DFT results

According to G0W0 with spin-orbit coupling, MgBe2Te3 (Cc) has a calculated E_g of 3.1 eV.